DFT results

When W3GaC2 (P63/mmc) is calculated with PET-OMat-S (machine-learned potential), the stiffness matrix element C44 is 117.1 GPa, the Voigt-Reuss-Hill Poisson ratio ν_VRH is 0.310, the aggregate compressional wave velocity VP is 4.981 km/s, the speed of sound (shear waves, polycrystal) is 2.612 km/s and the Debye characteristic temperature from elastic data is 374.0 K.
We ran LAK on Cu4Mg2SiGeS6Se2 (#8) (at 20 GPa) and found that its theoretical lowest direct bandgap is 1.389 eV.